Calculations on Ga2AlAs3 (C2221) with DFT (PBEsol) yield a ΔE_f of -0.35 eV per atom. Calculations on Na2InGaS4 (I-4) with PET-OMAD-S (machine-learned potential) (remark: without LO-TO splitting) yield a highest-frequency Γ mode without LO–TO splitting of 349 1/cm. With HISS, we obtain for AuSbF6 (R-3) a theoretical direct band gap of 3.575 eV. Calculations on trigonal calcium beryllium phosphide (CaBe2P2) (P-3m1, No. 164) with PET-OMAD-S (machine-learned potential) yield a bulk elastic modulus of 85 GPa. Calculations on rhombohedral rubidium lithium yttrium chloride (RbLi2YCl6) (R-3, No. 148) (sheared by +5.4% between the [0001] and [1-100] axes) with TPSSh yield a theoretical direct band gap of 6.470 eV. With PET-OMAD-S (machine-learned potential), we obtain for cubic intermetallic ZrIrBi (F-43m, No. 216) a volume of 21.9 Å³/atom. With DFT (PBEsol), we obtain for rhombohedral ordered GaP0.2As0.8 (R3m, No. 160) (remark: doubtful) a static dielectric constant κ of 15.2. Calculations on wurtzite InAs (under uniaxial strain of +2% in the [11-20] direction, other dimensions fixed) with r2SCAN meta-GGA yield a mean NN distance of 2.656 Å, a minimum first-shell distance around As of 2.656 Å and a distance from arsenic to the furthest atom in its first coordination sphere of 2.666 Å. Calculations on YPb2 (Cmcm) (+0.75% biaxial strain in the (100) plane) with DFT (PBEsol) (remark: without LO-TO splitting) yield a highest-frequency Γ mode without LO–TO splitting of 151 1/cm. With HISS+SOC, we obtain for tetragonal strontium gold germanide (SrAuGe3) (I4mm, No. 107) a D(E) averaged from about 0.2 eV below to about 0.2 eV above E_F of 0.176 states/eV per atom. With HSE06 hybrid DFT, we obtain for tetragonal silver cadmium aluminum telluride (AgCd2AlTe4) (I-42m, No. 121) (ε_biax = -1.5% in the (001) plane) a theoretical direct band gap of 1.836 eV, a strain energy E_s of 2.121 meV per atom and a ⟨σ_∥⟩ (tension positive) of -0.693 GPa. Calculations on MgCd2BeS4 (Pm) with r2SCAN meta-GGA yield a lowest zone-center optical phonon frequency (negative if imaginary) of 40.59 1/cm, an ε_∞ (isotropic average) of 4.866 and a polarization-averaged long-wavelength refractive index of 2.206. With r2SCAN meta-GGA, we obtain for BaCaMo4O8 (Amm2) (+3.6% uniaxial strain along [001], other dimensions held) (remark: without LO-TO splitting) a highest-frequency Γ mode without LO–TO splitting of 583 1/cm. With PET-OMat-S (machine-learned potential), we obtain for SrAl2S4 (I422) (-1.6% biaxial strain in the (110) plane) a volume of 23.6 Å³/atom. Calculations on triclinic ScBi2SbS6 (P1, No. 1) (-1.2% axial strain in the [001] direction) with r2SCAN meta-GGA yield a volume of 26.3 Å³/atom. With r2SCAN meta-GGA, we obtain for cubic lithium silver oxide (Li7AgO4) (P-43m, No. 215) (remark: doubtful: the cell and its end members may not have kept one structure) a Li2O–Ag2O mixing energy (Fm-3m endmembers as reference) of 93.88 meV per atom. With HSEsol, we obtain for B5P3Sb2 (R3m) (+2% biaxial strain in the (0001) plane) a theoretical bandgap energy of 0.84 eV. With r2SCAN meta-GGA, we obtain for tetragonal yttrium zirconium niobium oxide (YZr2NbO8) (I-4, No. 82) an electron band mass of 2.05 m_0. Calculations on monoclinic AgSeO3 (P2_1/m, No. 11) (ε_biax = +1.5% in the (001) plane) with DFT (PBEsol) yield a volume of 12.4 Å³/atom. Calculations on tetragonal intermetallic CaAg2Sn (P4/mmm, No. 123) with PET-OMat-S (machine-learned potential) yield a lowest zone-center optical phonon frequency (negative if imaginary) of 48.77 1/cm. With HSE06 hybrid DFT, we obtain for orthorhombic intermetallic Sc2Zn4AlGa3 (C222, No. 21) a theoretical bandgap energy of 0.00 eV. Calculations on tetragonal intermetallic MoPtAl2 (P4/mmm, No. 123) (ε_biax = -3% in the (001) plane) with HSE06 hybrid DFT yield a volume of 14.1 Å³/atom. With DFT (PBEsol), we obtain for cubic sodium palladium hydride (Na2PdH6) (Fm-3m, No. 225) a static dielectric constant κ of 7.6. Calculations on MgCdZn4Se2Te4 (C222) with HSE12 yield a hole effective mass (harmonic mean over directions) of 0.300 m_0, an isotropic shear modulus μ (Hill approximation) of 20.86 GPa, a Hill-averaged Young's modulus of 54.81 GPa, a Γ-point frequency of the computational cell's topmost phonon branch of 288.4 1/cm, a CdZn2SeTe2–MgZn2SeTe2 mixing energy (I-4m2 endmembers as reference) of -0.506 meV per atom and a polycrystalline Poisson's ratio ν (Hill average) of 0.314.